Compound  Symmetry  Case  Theory  Remark  Surface energy [J/m²]
InGaN2  I-42d  (001) facet  r2SCAN+rVV10  may be polar  2.5
LiAgO2  P21/c  (110) facet  r²SCAN  perhaps lowered by a distortion  1.0
Hf2ZrGeO8  I-42m  (112) facet  r2SCAN+rVV10  -  1.8
ZrCl4  P2/c  (110) facet  r2SCAN+rVV10  -  0.1